Calculated properties

diffusion of the pair of substitutional Cl and a vacancy on Si sites along the (211) twin boundary in C11b WSi2; RPBE (remark: not checked against measurements); segregation energy from the same defect in bulk WSi2 (negative if bound) -1.54 eV